r2SCAN and r2SCAN+rVV10 gives SeS2 (space group P1) a RI for light linearly polarised in the direction θ = 88° (from z), φ = 174° (from x) of 2.053, a RI for light linearly polarised in the direction θ = 88° (from z), φ = −96° (from x) of 2.307 and a RI for light linearly polarised in the direction θ = 3° (from z), φ = 40° (from x) of 2.448.